First-principles data

[r²SCAN+rVV10] KPb2Cl5 (space group P21/c): electron density of states mass = 3.3 m_e, effective density of conduction states at 300 K = 1.5e+20 per cm³, distance to the next conduction band = 0.00 eV, hole mass = 2.3 m_e, hole density of states mass = 3.2 m_e, effective density of valence states at 300 K = 1.4e+20 per cm³
[r²SCAN+rVV10] C₉H₁₀N₂O₄ (space group P1̄): electron density of states mass = 8.4 m_e, effective density of conduction states at 300 K = 6.1e+20 per cm³, distance to the next conduction band = 0.10 eV, hole mass = 8.1 m_e, hole density of states mass = 9.8 m_e, effective density of valence states at 300 K = 7.6e+20 per cm³
[r2SCAN] anatase-type tin(IV) oxide (space group I4₁/amd): electron density of states mass = 0.25 m_e, effective density of conduction states at 300 K = 3.1e+18 per cm³, distance to the next conduction band = 3.93 eV, hole mass = 4.0 m_e, hole density of states mass = 12 m_e, effective density of valence states at 300 K = 1e+21 per cm³
[r²SCAN+rVV10] KLiIn₂Br₈ (space group I4̄m2): electron density of states mass = 0.43 m_e, effective density of conduction states at 300 K = 7.1e+18 per cm³, distance to the next conduction band = 1.01 eV, hole mass = 3.7 m_e, hole density of states mass = 9.1 m_e, effective density of valence states at 300 K = 6.9e+20 per cm³
[r²SCAN+rVV10] C₂₆H₁₆N₈O₂ (space group P1̄): electron density of states mass = 3.1 m_e, effective density of conduction states at 300 K = 1.4e+20 per cm³, distance to the next conduction band = 2.72 eV, hole mass = 39 m_e, hole density of states mass = 14 m_e, effective density of valence states at 300 K = 1.3e+21 per cm³
[r2SCAN] NaLiO (space group P4/nmm): electron density of states mass = 0.53 m_e, effective density of conduction states at 300 K = 9.6e+18 per cm³, distance to the next conduction band = 2.97 eV, hole mass = 2.6 m_e, hole density of states mass = 7.9 m_e, effective density of valence states at 300 K = 5.5e+20 per cm³
[r²SCAN+U] Fr₂LiCeBr₆ (space group Fm3̄m): electron density of states mass = 19 m_e, effective density of conduction states at 300 K = 2e+21 per cm³, distance to the next conduction band of its spin = 0.00 eV, distance to the conduction bottom of the other spin = 0.89 eV, hole density of states mass = 22 m_e, effective density of valence states at 300 K = 2.7e+21 per cm³
[r2SCAN] Ba₂Zn₂As₂O (space group C2/m): electron density of states mass = 0.43 m_e, effective density of conduction states at 300 K = 7.2e+18 per cm³, distance to the next conduction band = 1.07 eV, hole mass = 0.59 m_e, hole density of states mass = 1.4 m_e, effective density of valence states at 300 K = 4.4e+19 per cm³
[r²SCAN+U] LiFeHP₂O₇ (space group P1̄): electron density of states mass = 22 m_e, effective density of conduction states at 300 K = 2.6e+21 per cm³, distance to the next conduction band of its spin = 0.01 eV, hole density of states mass = 21 m_e, effective density of valence states at 300 K = 2.4e+21 per cm³, distance to the next valence band of its spin = 0.12 eV
[r2SCAN] CsUO₃F (space group P2₁/m): electron density of states mass = 26 m_e, effective density of conduction states at 300 K = 3.3e+21 per cm³, distance to the next conduction band = 0.00 eV, hole mass = 6.4 m_e, hole density of states mass = 7.0 m_e, effective density of valence states at 300 K = 4.7e+20 per cm³
[r²SCAN+rVV10] BaCaCdBr₆ (space group P3̄1c): electron density of states mass = 0.53 m_e, effective density of conduction states at 300 K = 9.7e+18 per cm³, distance to the next conduction band = 0.25 eV, hole mass = 7.6 m_e, hole density of states mass = 16 m_e, effective density of valence states at 300 K = 1.5e+21 per cm³
[r²SCAN+rVV10] CsKPb2As2 (space group P3m1): electron density of states mass = 0.34 m_e, effective density of conduction states at 300 K = 4.9e+18 per cm³, distance to the next conduction band = 0.21 eV, hole mass = 0.45 m_e, hole density of states mass = 1.4 m_e, effective density of valence states at 300 K = 4.4e+19 per cm³
[r²SCAN+rVV10] C₁₂H₁₀MnN₄O₁₀ (space group C2/c): electron density of states mass = 7.8 m_e, effective density of conduction states at 300 K = 5.5e+20 per cm³, distance to the next conduction band of its spin = 0.00 eV, hole density of states mass = 21 m_e, effective density of valence states at 300 K = 2.5e+21 per cm³, distance to the next valence band of its spin = 0.09 eV
[r²SCAN+U+rVV10] RbLiMnI₄ (space group I4̄): electron density of states mass = 1.6 m_e, effective density of conduction states at 300 K = 5e+19 per cm³, distance to the next conduction band of its spin = 0.14 eV, hole mass = 15 m_e, hole density of states mass = 9.4 m_e, effective density of valence states at 300 K = 7.2e+20 per cm³
[r2SCAN] CdMnS₂ (space group P3m1): electron density of states mass = 0.27 m_e, effective density of conduction states at 300 K = 3.6e+18 per cm³, distance to the next conduction band of its spin = 0.53 eV, hole mass = 2.1 m_e, hole density of states mass = 2.5 m_e, effective density of valence states at 300 K = 9.9e+19 per cm³
[r2SCAN] Eu(SO4)(OH) (space group P21/c): electron density of states mass = 18 m_e, effective density of conduction states at 300 K = 1.9e+21 per cm³, distance to the next conduction band of its spin = 0.00 eV, distance to the conduction bottom of the other spin = 3.89 eV, hole mass = 11 m_e, hole density of states mass = 11 m_e
[r²SCAN+rVV10] GeBr₂F₁₀ (space group P2₁/c): electron density of states mass = 2.3 m_e, effective density of conduction states at 300 K = 8.9e+19 per cm³, distance to the next conduction band = 0.02 eV, hole mass = 18 m_e, hole density of states mass = 13 m_e, effective density of valence states at 300 K = 1.2e+21 per cm³
[r²SCAN+rVV10] C9H8N2O (space group P-1): electron density of states mass = 6.1 m_e, effective density of conduction states at 300 K = 3.7e+20 per cm³, distance to the next conduction band = 0.00 eV, hole mass = 2.6 m_e, hole density of states mass = 3.1 m_e, effective density of valence states at 300 K = 1.4e+20 per cm³
[r²SCAN+rVV10] Ag₂CuPdBr₆ (space group P1): electron density of states mass = 7.0 m_e, effective density of conduction states at 300 K = 4.6e+20 per cm³, distance to the next conduction band of its spin = 0.58 eV, hole mass = 4.0 m_e, hole density of states mass = 6.6 m_e, effective density of valence states at 300 K = 4.2e+20 per cm³
[r²SCAN+U] SrFeF₄ (space group I4/mcm): electron density of states mass = 15 m_e, effective density of conduction states at 300 K = 1.5e+21 per cm³, distance to the next conduction band of its spin = 0.00 eV, hole density of states mass = 38 m_e, effective density of valence states at 300 K = 5.8e+21 per cm³, distance to the next valence band of its spin = 0.00 eV
[r²SCAN+rVV10] Rb₃BP₂ (space group C2/c): electron density of states mass = 1.2 m_e, effective density of conduction states at 300 K = 3.5e+19 per cm³, distance to the next conduction band = 0.32 eV, hole mass = 2.6 m_e, hole density of states mass = 3.8 m_e, effective density of valence states at 300 K = 1.8e+20 per cm³
[r²SCAN+U] Ba3Mn2PtO9 (space group R-3m): electron density of states mass = 8.1 m_e, effective density of conduction states at 300 K = 5.7e+20 per cm³, distance to the next conduction band of its spin = 0.19 eV, hole mass = 4.1 m_e, hole density of states mass = 11 m_e, effective density of valence states at 300 K = 9.3e+20 per cm³
[r²SCAN+rVV10] TlAgPaTe₃ (space group Cmcm): electron density of states mass = 5.6 m_e, effective density of conduction states at 300 K = 3.3e+20 per cm³, distance to the next conduction band of its spin = 0.00 eV, hole density of states mass = 26 m_e, effective density of valence states at 300 K = 3.4e+21 per cm³, distance to the next valence band of its spin = 0.00 eV
[r2SCAN] cristobalite-like boron orthophosphate: electron density of states mass = 0.56 m_e, effective density of conduction states at 300 K = 1.1e+19 per cm³, distance to the next conduction band = 1.15 eV, hole mass = 4.2 m_e, hole density of states mass = 12 m_e, effective density of valence states at 300 K = 1e+21 per cm³
[r2SCAN] PbCePa₂O₈ (space group I4̄m2): electron density of states mass = 8.5 m_e, effective density of conduction states at 300 K = 6.2e+20 per cm³, distance to the next conduction band = 0.03 eV, hole mass = 1.2 m_e, hole density of states mass = 2.2 m_e, effective density of valence states at 300 K = 8e+19 per cm³
[r2SCAN] Cu2S (space group Pnma): electron density of states mass = 0.30 m_e, effective density of conduction states at 300 K = 4.1e+18 per cm³, distance to the next conduction band = 1.14 eV, hole mass = 1.1 m_e, hole density of states mass = 2.1 m_e, effective density of valence states at 300 K = 7.5e+19 per cm³ [measured: Cu2S (P21/c): hole mass = 1.7 m_e (approximate, p-type bulk)]
[r2SCAN] Sr₂InReN₄ (space group P1̄): electron density of states mass = 2.3 m_e, effective density of conduction states at 300 K = 8.8e+19 per cm³, distance to the next conduction band = 0.29 eV, hole mass = 1.3 m_e, hole density of states mass = 2.1 m_e, effective density of valence states at 300 K = 7.4e+19 per cm³
[r²SCAN+rVV10] Rb₂PoCl₄ (space group I4/mmm): electron density of states mass = 3.1 m_e, effective density of conduction states at 300 K = 1.4e+20 per cm³, distance to the next conduction band = 0.42 eV, hole mass = 2.9 m_e, hole density of states mass = 2.7 m_e, effective density of valence states at 300 K = 1.1e+20 per cm³
[r²SCAN+rVV10] BaCd₂S₃ (space group Cmc2₁): electron density of states mass = 0.28 m_e, effective density of conduction states at 300 K = 3.7e+18 per cm³, distance to the next conduction band = 0.89 eV, hole mass = 1.1 m_e, hole density of states mass = 1.3 m_e, effective density of valence states at 300 K = 3.7e+19 per cm³
[r2SCAN] YbBi₂O₄Br (space group P4/mmm): electron density of states mass = 14 m_e, effective density of conduction states at 300 K = 1.3e+21 per cm³, distance to the next conduction band of its spin = 0.95 eV, hole mass = 4.2 m_e, hole density of states mass = 6.1 m_e, effective density of valence states at 300 K = 3.8e+20 per cm³
[r2SCAN] PmAsO₄ (space group I4₁/amd): electron density of states mass = 0.47 m_e, effective density of conduction states at 300 K = 8.2e+18 per cm³, distance to the next conduction band = 1.73 eV, hole mass = 3.0 m_e, hole density of states mass = 7.8 m_e, effective density of valence states at 300 K = 5.5e+20 per cm³
[r2SCAN] Bi₂Cu₂O₂SeS (space group P4mm): electron density of states mass = 0.54 m_e, effective density of conduction states at 300 K = 9.9e+18 per cm³, distance to the next conduction band = 0.14 eV, hole mass = 1.1 m_e, hole density of states mass = 4.1 m_e, effective density of valence states at 300 K = 2.1e+20 per cm³